Simulation summary

SiO2(101) (α-cristobalite, 4.9 single silanols/nm²), band of the O-H stretch of weakly hydrogen-bonded OH bonded to Si (the higher in wavenumber of 2 such; 2 modes per cell) at the reacting site before the step O-H* + Hf(NEt2)4 → O-Hf(NEt2)3* + HNEt2, computational cell 1.6 nm² in area / rev-vdW-DF2 (remark: such values missed their lab check in r2SCAN+rVV10) / intensity-weighted centroid of the harmonic frequencies: 3622 cm-1